Simulation summary

| Compound | Space group | Theory | Remark | Result |
|---|---|---|---|---|
| CsLi₂As | R3̄m | LDA | without LO-TO splitting | highest-frequency Γ mode without LO–TO splitting 444 cm⁻¹ |
| Lu2S2Te | Immm | LC-ωPBE | - | calculated band-gap energy 6.90 eV |
| YAgOS | R3̄m | TASK | - | electron effective mass 0.61 m_e |
| MoAs₂ | Fd3̄m | r2SCAN | - | average DOS within approximately ±0.2 eV of the Fermi level 0.681 states/eV per atom |